{"formula": "Zr₃Se", "case": "(110) surface slab, about 8 Å thick, with Ti for the outermost Zr", "xc": "r2SCAN meta-GGA", "density of states within about 0.2 eV of the Fermi energy [states/eV per atom]": 0.942, "near-E_F spin polarization [%]": 9.53, "largest on-site spin moment [μ_B]": 1.233}
{"formula": "Bi₂GaHf₆(101̄0) surface", "sg": "P6̄2m", "case": "19.7 Å film", "xc": "HSE06 hybrid DFT", "density of states within about 0.2 eV of the Fermi energy [states/eV per atom]": 0.497}
{"formula": "ordered ScAs₀.₅Sb₀.₅(110) surface", "sg": "P4/mmm", "case": "16.9 Å film", "xc": "rMS-RPBEl", "density of states within about 0.2 eV of the Fermi energy [states/eV per atom]": 0.100}
{"formula": "Lu2Pt", "sg": "Pnma", "case": "(001) surface, 12.7 Å film", "xc": "N12", "density of states within about 0.2 eV of the Fermi energy [states/eV per atom]": 0.968}
{"formula": "Ni₅Pt", "sg": "P4/mmm", "xc": "DFT-LDA", "density of states within about 0.2 eV of the Fermi energy [states/eV per atom]": 1.760, "near-E_F spin polarization [%]": -73.10, "largest on-site spin moment [μ_B]": 0.652}
{"formula": "CuTeSe(110) surface", "sg": "P2₁3", "case": "8.9 Å film", "xc": "DFT (PBEsol)", "density of states within about 0.2 eV of the Fermi energy [states/eV per atom]": 0.516}
{"formula": "GaTi₂", "sg": "Cmcm", "xc": "mBEEF", "density of states within about 0.2 eV of the Fermi energy [states/eV per atom]": 0.896}
{"formula": "SnCu₂LaSb", "case": "(110) surface slab, about 9 Å thick ({100} on the underlying tetragonal axes), with Au for the outermost Cu", "xc": "BLYP", "density of states within about 0.2 eV of the Fermi energy [states/eV per atom]": 0.427}
{"formula": "In2Te", "sg": "C2/m", "case": "(110) surface, 12.4 Å film", "xc": "PBEsol+D3(BJ)", "density of states within about 0.2 eV of the Fermi energy [states/eV per atom]": 0.362}
{"formula": "ordered NiGa₀.₈Al₀.₂", "sg": "P4/mmm", "xc": "r2SCAN meta-GGA", "density of states within about 0.2 eV of the Fermi energy [states/eV per atom]": 0.391}
{"formula": "MgTi2C", "sg": "R3m", "case": "(11-20) surface, 4.6 Å film", "xc": "r2SCAN meta-GGA", "density of states within about 0.2 eV of the Fermi energy [states/eV per atom]": 0.924}
{"formula": "GaRhFeZr", "sg": "F4̄3m", "xc": "DFT-LDA", "density of states within about 0.2 eV of the Fermi energy [states/eV per atom]": 0.183, "mean carrier speed at the Fermi energy [10⁵ m/s]": 2.848}
{"formula": "FeZr₂Sc(001) surface", "sg": "Pnma", "case": "8.5 Å film", "xc": "DFT (PBEsol)", "density of states within about 0.2 eV of the Fermi energy [states/eV per atom]": 1.409}
{"formula": "AgCo₂Ru(112̄0) surface", "sg": "P3m1", "case": "3.9 Å film", "xc": "HSE06 hybrid DFT", "density of states within about 0.2 eV of the Fermi energy [states/eV per atom]": 0.240, "near-E_F spin polarization [%]": 18.67, "largest on-site spin moment [μ_B]": 2.292}
{"formula": "NiPt₄Co₂Fe₃(110) surface", "sg": "Pmm2", "case": "4.3 Å film", "xc": "HSE12s", "density of states within about 0.2 eV of the Fermi energy [states/eV per atom]": 0.317, "near-E_F spin polarization [%]": 0.25, "largest on-site spin moment [μ_B]": 3.632}
{"formula": "PdSr₂(100) surface", "sg": "I4/mcm", "case": "11.1 Å film", "xc": "r²SCAN+D3(BJ)-ATM", "density of states within about 0.2 eV of the Fermi energy [states/eV per atom]": 0.508}
{"formula": "AgAl3", "sg": "P4/nmm", "case": "(100) surface, 10.1 Å film", "xc": "r²SCAN+D4", "density of states within about 0.2 eV of the Fermi energy [states/eV per atom]": 0.373}
{"formula": "MoTaSi₂C₄", "sg": "P3m1", "xc": "DFT (PBEsol)", "density of states within about 0.2 eV of the Fermi energy [states/eV per atom]": 0.391, "Hill shear modulus [GPa]": 81.31, "E_Hill [GPa]": 217.4, "c11 [GPa]": 378.2, "c12 [GPa]": 130.7, "c13 [GPa]": 130.7}
{"formula": "SnGe2", "sg": "Cmcm", "case": "(001) surface, 10.3 Å film, hydrogen-capped", "xc": "r²SCAN+SOC", "density of states within about 0.2 eV of the Fermi energy [states/eV per atom]": 0.041}
{"formula": "Zn₂LaSrSi₂(112̄0) surface", "sg": "P3̄m1", "case": "6.3 Å film", "xc": "r²SCAN+D4", "density of states within about 0.2 eV of the Fermi energy [states/eV per atom]": 0.475}
{"formula": "FeCo4", "sg": "R-3m", "case": "(0001) surface, 8.0 Å film", "xc": "BEEF-vdW", "density of states within about 0.2 eV of the Fermi energy [states/eV per atom]": 1.023, "near-E_F spin polarization [%]": -69.99, "largest on-site spin moment [μ_B]": 2.655}
{"formula": "copper disulphide (CuS₂)", "sg": "R3̄m", "xc": "r²SCAN+D3(BJ)-ATM", "density of states within about 0.2 eV of the Fermi energy [states/eV per atom]": 0.406, "mean carrier speed at the Fermi energy [10⁵ m/s]": 6.380}
{"formula": "Mo₃Ta", "sg": "C2/m", "xc": "vdW-DF3-opt2", "density of states within about 0.2 eV of the Fermi energy [states/eV per atom]": 0.472}
{"formula": "PdRh(112̄0) surface", "sg": "P3m1", "case": "6.8 Å film", "xc": "r2SCAN meta-GGA", "remark": "doubtful", "density of states within about 0.2 eV of the Fermi energy [states/eV per atom]": 1.702}